{"compound": "C6H16CoN10O8", "space_group": "#2", "system": "+3.6% equibiaxial strain in (001), other strain components zero", "method": "rVV10", "largest spin moment on one atom [μB]": 2.609, "energy relative to the unstrained cell [meV/atom]": 3.869, "mean in-plane stress, positive in tension [GPa]": 1.751}